When monoclinic C$_{32}$H$_{16}$O$_6$ (P2$_1$/c, monoclinic) (under 2 GPa pressure) is calculated with r2SCAN+D3(BJ), the minimum optical phonon frequency ω$_{min}$ at the Γ point (imaginary modes negative) is 21.56 1/cm.
When trigonal MgGa$_2$SnO$_6$ (P$\bar{3}$m1, trigonal) is calculated with r2SCAN+D3(BJ), the onset of the high-absorption region (α ≥ 10/μm) is 4.746 eV, the optical reflectivity at a wavelength of 589 nm is 11.24 %, the refractive index at 589 nm is 2.003, the optical constant k at λ = 589 nm is 0.093, the refractive index at 193 nm is 2.009 and the optical constant k at λ = 193 nm is 0.429.